First-principles data

Q: What does DFT-PBEsol give for VW2 in P-3m1?
A: The ⟨ρλ⟩ (orientational average) is 8.338 10⁻¹⁶ Ω m², the product of resistivity and electron mean free path in the ab plane is 8.692 10⁻¹⁶ Ω m², the product of resistivity and electron mean free path along the c direction is 7.709 10⁻¹⁶ Ω m², the ν_VRH is 0.318, the longitudinal sound velocity v_l (polycrystalline) is 5.292 km/s and the speed of sound (shear waves, polycrystal) is 2.735 km/s.

Q: What does DFT-r2SCAN give for CsRbS in F-43m?
A: The cell volume per atom is 42.5 Å3/atom.